## c-In2O3, Br_O, charge +3, atom: In with 4 O at 2.04 to 2.11 Å and 1 Br at 2.57 Å, 2.6 Å from the defect
r2SCAN results
Bader charge of In (ground state): 1.82 e
change in the Bader charge of In (from the perfect crystal): -0.11 e

## a-InGaZnO4 functionalized with OH at 6.9 groups/nm², surface In atom (bonded to 4 O, and to 2 F of the adsorbate; 1.3 Å below the adsorbate-free surface's top heavy atom) beside intact adsorbed WF6, coverage 0.86 per nm²
r2SCAN on r2SCAN+rVV10 geometries results
remark: one small patch, and a learned potential made the glass; the surface is metastable, as it has a lower form; a bond of the surface opens
Bader charge of In (ground state): 2.02 e
Bader charge of In (with the core hole, counting its charge): 2.47 e

## one In atom on free-standing single-layer 1T-PtSe2 with one Pt atom removed, where it lands from above
r2SCAN+rVV10 results
Bader charge of In: 0.69 e
Hirshfeld moment of In: 0.02 μB
net spin moment: 1 μB
shortest In-Se distance: 2.84 Å

## zinc-blende InP in F-43m, interstitial H next to interstitial H, charge 0
r2SCAN results
Bader charge of In (mean over 4 atoms 2.6 Å from the defect's centre): 0.84 e
Bader charge of P (mean over 2 atoms 2.9 Å from the defect's centre): -0.83 e
Bader charge of P (mean over 4 atoms 3.0 Å from the defect's centre): -0.82 e
Bader charge of In (mean over 4 atoms 4.9 Å from the defect's centre): 0.82 e

## In_i in a-SiN:H ([H] = 20 at.%), charge +1, mean over cells
r2SCAN results
remark: the glass is a bond-switching model
Bader charge of In (at the transition state of migration): 0.79 e
net spin moment (at the transition state of migration): 0 μB
distance from In to its nearest atom (at the transition state of migration): 2.21 Å
strain energy of the glass (at the transition state of migration): 1.64 eV

## In atom dissolved interstitially in amorphous Al3O3N, charge 0, mean over cells' lowest sites
r2SCAN results
remark: a learned potential made the glass; charge or spin leaves the guest in some cells
Bader charge of In: 0.56 e
net spin moment: 1 μB

## one extra In atom in porous carbon-doped silicon oxide (SiCOH) with two methyl groups for each three Si, charge +1, mean over cells
r2SCAN results
remark: the glass is a bond-switching model
Bader charge of In (at the start of migration): 0.88 e
net spin moment (at the start of migration): 0 μB
distance from In to its nearest atom (at the start of migration): 2.65 Å
strain energy of the glass (at the start of migration): 0.43 eV

## In adatom on a free-standing 1H-WSe2 monolayer with two neighbouring V_Se2 column vacancies, top and bottom Se missing in each, where it lands
r2SCAN+rVV10 results
Bader charge of In: 0.48 e
Hirshfeld moment of In: 0.01 μB
net spin moment: 1 μB
shortest In-W distance: 3.25 Å

## In on free-standing graphene with a 21.8° tilt GB (5-7 defects), where it lands
r2SCAN+rVV10 results
Bader charge of In: 0.67 e
shortest In-C distance: 2.66 Å

## In atom dissolved interstitially in amorphous Al2O3, charge +1, mean over cells
r2SCAN results
remark: a learned potential made the glass
Bader charge of In (at the start of migration): 0.81 e
net spin moment (at the start of migration): 0 μB
distance from In to its nearest atom (at the start of migration): 2.31 Å
strain energy of the glass (at the start of migration): 0.87 eV

## In atom dissolved interstitially in amorphous Si4O5N2, charge +2, mean over cells' lowest sites
r2SCAN results
remark: a learned potential made the glass
Bader charge of In: 1.26 e
net spin moment: 1 μB

## Au in Fm-3m, cleavage fracture on a (111) plane decorated with In_Au substitutional defects, 3.39 In per nm² or 1 per 4 primitive cells of the plane, neutral cell, cut between atomic planes 2.38 Å apart, with In on the relaxed surface after cleaving
r2SCAN results
Bader charge of In: 0.77 e
shortest In-Au distance: 2.926 Å
height of In above the outermost host atom: 0.23 Å

## Al2Cu in I4/mcm, In diffusion by exchange with a vacancy, on Al's site, paired with a vacancy of Al
r2SCAN results
Bader charge of In (in the lowest state): 0.17 e
magnetic moment of In (in the lowest state): 0.0 μB
relaxation volume (in the lowest state): 1.4 Å³
shortest In-Cu distance (in the lowest state): 2.74 Å
shortest In-Al distance (in the lowest state): 2.96 Å